DFT results

## ZrAuCu2 (space group Pmm2, #25)
DFT-PBEsol results
heat of formation: -0.21 eV atom⁻¹

## Cd2ZnS2Te (space group I-4m2, #119)
DFT-PBEsol results
heat of formation: -0.54 eV atom⁻¹